{"formula": "CsPb", "sg": "P42/nmc", "xc": "HSE06", "calculated energy gap [eV]": 1.1}
{"formula": "MgZn2-type TmOs2", "xc": "PBE", "remark": "4f levels left out", "calculated energy gap [eV]": 0.0}
{"formula": "RbZr2F9", "sg": "P321", "xc": "PBE", "calculated energy gap [eV]": 6.6}
{"formula": "MnSe", "sg": "Cm", "experiment": "MnSe (NaCl type, Fm-3m): band gap = 2.5 eV", "xc": "HSE06", "calculated energy gap [eV]": 2.3}
{"formula": "Sr9P5N12", "sg": "P-1", "xc": "HSE06", "calculated energy gap [eV]": 1.9}
{"formula": "K2ScCrF6", "sg": "Fm-3m", "xc": "r²SCAN+U", "calculated energy gap [eV]": 0.0}
{"formula": "PbGeF6", "sg": "R-3", "xc": "HSE06", "calculated energy gap [eV]": 7.2}
{"formula": "Cs2SBr6", "sg": "Fm-3m", "xc": "HSE06", "calculated energy gap [eV]": 2.2}
{"formula": "CsAu2TaS4", "sg": "P2", "xc": "HSE06", "calculated energy gap [eV]": 2.1}
{"formula": "CsP", "sg": "P212121", "xc": "r²SCAN+rVV10", "calculated energy gap [eV]": 1.1}
{"formula": "LiCo2O3", "sg": "C2/m", "xc": "HSE06", "calculated energy gap [eV]": 3.1}
{"formula": "Si2OF6", "sg": "R-3", "xc": "HSE06", "calculated energy gap [eV]": 9.4}
{"formula": "Sr2MnTeO6", "sg": "P21/c", "xc": "HSE06", "calculated energy gap [eV]": 2.8}
{"formula": "NaCl-type SnSe", "experiment": "SnSe (Pnma): band gap = 0.9 eV (approximate)", "xc": "optB86b-vdW", "calculated energy gap [eV]": 0.0}
{"formula": "cubic perovskite SrSiO3", "xc": "DD-r²SCANH with spin-orbit coupling", "calculated energy gap [eV]": 6.3}
{"formula": "AcFe5As3", "sg": "P21/m", "xc": "r2SCAN", "calculated energy gap [eV]": 0.0}
{"formula": "Nd(OH)3·2H2O", "sg": "Pnma", "xc": "r²SCAN+rVV10", "remark": "4f levels left out", "calculated energy gap [eV]": 5.2}
{"formula": "BiIrS", "sg": "Pca21", "xc": "HSE06", "calculated energy gap [eV]": 1.2}
{"formula": "LiLaO2", "sg": "Cmcm", "xc": "r2SCAN", "calculated energy gap [eV]": 3.0}
{"formula": "Cs2FeF6", "sg": "I4/mmm", "xc": "HSE06", "calculated energy gap [eV]": 2.2}
{"formula": "LiAuO2", "sg": "C2/m", "xc": "HSE06", "calculated energy gap [eV]": 3.0}
{"formula": "Cs2LiVS4", "sg": "Fddd", "xc": "HSE06", "calculated energy gap [eV]": 2.6}
{"formula": "CsTl2Cl6", "sg": "Fd-3m", "xc": "HSEsol", "calculated energy gap [eV]": 0.0}
{"formula": "Ca2Bi2Se2S3", "sg": "R-3m", "xc": "HSE06", "calculated energy gap [eV]": 1.9}